| Crystal | System | Method | Remark | Initial-state contribution to the Ga 1s binding energy shift from the average over Ga atoms in the defect-free film [eV] | Initial-state Ga 1s core-level binding energy shift relative to the same atom in the defect-free structure [eV] |
|---|---|---|---|---|---|
| amorphous InGaZnO4 (cooled at 270 K/ps) | Ga atom (bonded to 4 O; 2.67 Å from the defect) at an O vacancy (charge +2; the missing O was bonded to 1 Ga and 2 Zn; nearest metals Zn at 2.2 Å, Zn at 2.4 Å, Ga at 2.5 Å, Ga at 2.7 Å and Ga at 2.7 Å) | DFT-r2SCAN | not checked against measurements; a learned potential made the glass; includes a lasting rearrangement of the glass; without the cell's charged background, about 0.2 eV higher per unit of positive charge; with the core hole its sign may differ | -0.05 | -0.17 |